Simulation summary

Formula; Space group; Functional; Result
AuI₂Rb; R3̄m; DFT-PBE; magnetic moment 0.00 μ_B/atom
Ba₂O₆PbU; Fm3̄m; DFT-r2SCAN; E_form -2.83 eV per atom